DFT results

Crystal  Space group  System  Functional  Formation energy [eV per atom]  measured
CuFeHf2O6  R3  -  r2SCAN+U  -2.73  -
HfSnTe3  Pnma  -  DFT (r2SCAN)  -0.69  -
ThCu5Sb3  P21/m  -  r2SCAN+rVV10  -0.22  -
Ru2VO4F2  P21/c  -  r2SCAN+U  -1.84  -
MnCuP  P-62m  -  DFT (r2SCAN)  -0.36  -
ScNi2Al  Fm-3m  -  DFT (r2SCAN)  -0.62  -
NiSc3O6  Pa-3  -  r2SCAN+U  -3.13  -
YbFeO3  R3c  -  DFT (r2SCAN)  -2.54  -
VRu2B  P21/m  -  DFT (r2SCAN)  -0.41  -
AsTeCl  Pnma  -  r2SCAN+rVV10  -0.39  -
CdOI2  P21/c  -  r2SCAN+rVV10  -0.67  -
Sc6HfN6  R-3  -  DFT (r2SCAN)  -2.03  -
Ca3Zn2O5  Cmc21  -  DFT (r2SCAN)  -2.56  -
Zn2Al2O5  C2/m  -  DFT (r2SCAN)  -2.51  -
chromium sesquioxide  R-3c  -  r2SCAN+U  -2.38  formation enthalpy = -1128.4 kJ/mol (hexagonal, 298 K)
Chevrel-phase Mo3Te4  -  non-spin-polarized  r2SCAN+rVV10  -0.29  -
PtCu2P2  P21/c  -  r2SCAN+rVV10  -0.24  -
NiCu2GeP4  I-4  -  r2SCAN+rVV10  0.00  -
Co2Al2S5  R3m  -  r2SCAN+rVV10  -0.88  -
MgMnFeS3  P4/nmm  -  r2SCAN+rVV10  -1.06  -
Re2Ru3Os2Ir5  Amm2  -  DFT (r2SCAN)  -0.15  -
Mn3Ge5  P-4n2  -  DFT (r2SCAN)  0.04  -
YNiO2  C2/m  -  r2SCAN+U  -2.48  -
TiMn3RuP4  C2/m  -  r2SCAN+rVV10  -0.69  -
Pb2F3  Im-3m  -  r2SCAN+rVV10  -2.13  -
CsBa2Be2(BC4O12)(CO3)2  I-42d  -  hybrid DFT (HSE06)  -2.04  -
Ca2CoFe2N3  Fddd  -  DFT (r2SCAN)  -0.56  -
anatase hafnium(IV) oxide  I41/amd  non-spin-polarized  DFT (r2SCAN)  -3.77  HfO2 (phase not stated): formation enthalpy = -1146 kJ/mol
In5Se6  C2/m  -  r2SCAN+rVV10  -0.63  -
Th7Cd2As5  Cmmm  -  DFT (r2SCAN)  -1.12  -
GeIrO4  R-3m  -  DFT (r2SCAN)  -1.08  -
CoNbF6  P21/c  -  r2SCAN+U  -2.92  -